Computed values

Task: estimate the vdW-DF-cx result for a (10-10)-oriented surface of Ti6CoS2 (space group P-62m, No. 189) (5.8 Å film).
Answer: E_vac − EF 3.29 eV

Q: What does r2SCAN give for a Mg atom occupying a Si lattice site (Mg_Si) in hexagonal YSi2 (1 in 16)?
A: The substitution energy E_sub is 0.04 eV.

Q: What does r2SCAN give for FeAsO4 (space group P-1, No. 2) (remark: doubtful: two programs disagree under PBEsol)?
A: The calculated largest gap near EF is 2.097 eV and the calculated energy of the lowest unoccupied state relative to the highest occupied state is 2.097 eV.

Q: What does optB88-vdW give for a nanosheet of HfSn3S5Se3 (space group Pm, No. 6) (2 layers)?
A: The calculated direct band gap is 0.810 eV.

Task: estimate the PBEsol result for a Mg atom occupying a Mn lattice site (Mg_Mn) in Ti2MnPd9 (space group P4/mmm, No. 123) (1 in 4).
Answer: substitution energy E_sub -1.19 eV

Q: What does r²SCAN+D3(BJ)-ATM give for V substituting for Ta (13-fold site) in a sheet of Ta2S (6.25% V) (remark: doubtful)?
A: The E_vac − EF is 3.98 eV.

Q: What does HSEsol give for Cu substituting for Mg (site 1 of 2) in Mg2SnGeN4 (space group Pc) (12.5% Cu) (remark: doubtful)?
A: The calculated largest gap near EF is 1.858 eV.

Q: What does HSE06 give for Mn4Co8Al2SnSi (space group C2/m, No. 12) (remark: doubtful)?
A: The V/N is 13.0 Å³/atom.

Task: estimate the HSE03 result for a neutral S vacancy (site 4 of 7) in W3VS7Te (space group P3m1) (36-atom cell).
Answer: net spin magnetization integrated over the cell 2.931 μB and highest spin magnetic moment among all atomic sites 0.998 μB

Task: estimate the r2SCAN result for a Mn atom occupying a Sc lattice site (Mn_Sc) in thortveitite (Sc2Si2O7) (space group C2/m, No. 12) (1 in 6).
Answer: net spin magnetization integrated over the cell 4 μB and highest spin magnetic moment among all atomic sites 3.754 μB

Q: What does r²SCAN+D3(BJ)-ATM+SOC give for a (1 1 0)-oriented surface of YAgS2 (space group C2/m, No. 12) (11.5 Å film)?
A: The EA is 3.02 eV.

Task: estimate the PBEsol result for a (1 0 0)-oriented surface of NbNi8 (space group I4/mmm, No. 139) (7.5 Å film).
Answer: magnetization M 0.28 μ_B/atom

Task: estimate the rev-vdW-DF2 result for the neutral In self-interstitial (In_i) in Li2AgInCl6 (space group R3, No. 146) (30-atom cell, from the pure elements) (remark: doubtful: it includes the strain energy of another functional's geometry).
Answer: E_f 1.19 eV

Task: estimate the HSE06 result for a neutral Sn vacancy defect (Vac_Sn) (next to 6 S) in a sheet of ordered SnTe0.25S1.75 (36-atom cell) (remark: doubtful).
Answer: ionization potential (IP) 6.71 eV

Q: What does PBEsol give for a (1 0 0)-oriented surface of Mg3Ag3Zn2 (space group Immm, No. 71) (8.3 Å film)?
A: The E_vac − EF is 3.74 eV.

Q: What does rev-vdW-DF2 give for Ti3MoN2 (space group C2/m, No. 12)?
A: The density of electronic states g(E) within roughly 0.4 eV on either side of the Fermi level is 0.607 states/eV per atom.

Task: estimate the r²SCAN+D3(BJ) result for a nanosheet of ordered GaSe0.5S0.5 (space group P2/m, No. 10) (1 layer).
Answer: ionization potential (IP) 6.19 eV

Q: What does SCAN give for BaIrPtS4O2 (space group C2, No. 5)?
A: The calculated E_gap is 0.00 eV.

Q: What does mBEEF give for Mo substituting for W in Nb6WRh (space group Pm-3) (1 in 4)?
A: The density of electronic states g(E) within roughly 0.4 eV on either side of the Fermi level is 0.965 states/eV per atom.

Task: estimate the PBEsol result for a (10-10)-oriented surface of YNi4Ga2Al (space group R-3m, No. 166) (3.5 Å film).
Answer: E_vac − EF 3.65 eV

Task: estimate the TM result for TiMnFe2Ir2Al2 (space group P-4m2).
Answer: density of electronic states g(E) within roughly 0.4 eV on either side of the Fermi level 0.452 states/eV per atom, near-EF spin polarization 89.18 % and highest spin magnetic moment among all atomic sites 2.785 μB

Task: estimate the MACE-MPA-0 (machine-learned potential) result for lakargiite (CaZrO3).
Answer: enthalpy of formation -3.41 eV atom⁻¹
Experimentally, CaZrO3 (Pnma) has a formation enthalpy of -1765.2 kJ/mol (298 K).

Q: What does r2SCAN give for the neutral Se self-interstitial (Se_i) in Pb5S3SeTe (space group Imm2, No. 44) (30-atom cell, from the pure elements)?
A: The E_f is 1.14 eV.

Q: What does r2SCAN give for TaTi2Mo5 (space group P42/mmc)?
A: The enthalpy of formation is -0.10 eV atom⁻¹.

Task: estimate the r2SCAN result for Hf substituting for Ti (site 2 of 2) in Ti3CrPt12 (space group P4/mmm) (1 in 6).
Answer: density of electronic states g(E) within roughly 0.4 eV on either side of the Fermi level 0.560 states/eV per atom, near-EF spin polarization 30.63 %, net spin magnetization integrated over the cell 7.143 μB and highest spin magnetic moment among all atomic sites 3.530 μB

Q: What does HSE06 give for a Pd atom occupying an Ag lattice site (Pd_Ag) in alpha′-Ag3In (space group Pm-3m, No. 221) (1 in 24) (remark: doubtful)?
A: The density of electronic states g(E) within roughly 0.4 eV on either side of the Fermi level is 0.283 states/eV per atom.

Task: estimate the SevenNet-0 (machine-learned potential) result for LaPdAs (space group Cmcm, No. 63).
Answer: G_Hill 23.04 GPa, Young's modulus (Voigt–Reuss–Hill average) 63.59 GPa, elastic stiffness constant C11 143.1 GPa, elastic stiffness constant C12 102.7 GPa, elastic stiffness constant C13 60.08 GPa and elastic stiffness constant C33 97.76 GPa

Task: estimate the SOGGA result for a Cd atom occupying an Al lattice site (Cd_Al) in SrAl2Se4 (space group Cccm, No. 66) (1 in 16).
Answer: calculated largest gap near EF 2.736 eV and calculated energy of the lowest unoccupied state relative to the highest occupied state 0.000 eV

Task: estimate the PBEsol result for TiO2 (space group P6222, No. 180).
Answer: static dielectric constant κ 8.1
As measured, TiO2 (rutile, P42/mnm) has a static permittivity of 100 (ceramic).

Task: estimate the HSE06 result for CdHg2ZnS4 (space group P3m1, No. 156).
Answer: V/N 24.3 Å³/atom

Task: estimate the HISS result for a sheet of SiSSe (space group P21/c) (3 layers) (remark: doubtful: the cell may not be fully relaxed).
Answer: calculated direct band gap 4.432 eV

Q: What does WC give for YSc3Sb4 (space group Cmmm, No. 65)?
A: The density of electronic states g(E) within roughly 0.4 eV on either side of the Fermi level is 0.196 states/eV per atom.